DFT results

crystal; space group; method; result
tetragonal As4Ba2Fe2O11; I4/mcm, No. 140; r²SCAN+U; "Bader partial charge averaged over Ba sites 1.66 e; Bader partial charge averaged over Fe sites 1.90 e; Bader partial charge averaged over As sites 1.74 e; Bader partial charge averaged over O sites -1.28 e"
Ca6N2Te3; I4/mmm; r²SCAN+rVV10; "Bader partial charge averaged over Ca sites 1.43 e; Bader partial charge averaged over N sites -1.99 e; Bader partial charge averaged over Te sites -1.52 e"
tetragonal BiPt4Sn3Sr2; P-4m2, No. 115; r2SCAN meta-GGA; "Bader partial charge averaged over Sr sites 1.46 e; Bader partial charge averaged over Pt sites -1.20 e; Bader partial charge averaged over Sn sites 0.53 e; Bader partial charge averaged over Bi sites 0.30 e"
orthorhombic Co2Ga2La3; Immm, No. 71; r2SCAN meta-GGA; "Bader partial charge averaged over La sites 1.24 e; Bader partial charge averaged over Co sites -0.77 e; Bader partial charge averaged over Ga sites -1.09 e"
tetragonal Ba13P22Si6Sn8; I-42m, No. 121; r²SCAN+rVV10; "Bader partial charge averaged over Ba sites 1.38 e; Bader partial charge averaged over Sn sites 0.45 e; Bader partial charge averaged over Si sites 2.02 e; Bader partial charge averaged over P sites -1.53 e"
orthorhombic CaNiO9P2Sn; Pnma, No. 62; r²SCAN+U; "Bader partial charge averaged over Ca sites 1.68 e; Bader partial charge averaged over Ni sites 1.41 e; Bader partial charge averaged over Sn sites 2.65 e; Bader partial charge averaged over P sites 3.88 e; Bader partial charge averaged over O sites -1.50 e"
Ba2MgPoO6; Fm-3m; r2SCAN meta-GGA; "Bader partial charge averaged over Ba sites 1.59 e; Bader partial charge averaged over Mg sites 1.77 e; Bader partial charge averaged over Po sites 2.99 e; Bader partial charge averaged over O sites -1.32 e"
Zr2MnFe; P4/mmm; r2SCAN meta-GGA; "Bader partial charge averaged over Zr sites 1.08 e; Bader partial charge averaged over Mn sites -0.88 e; Bader partial charge averaged over Fe sites -1.28 e"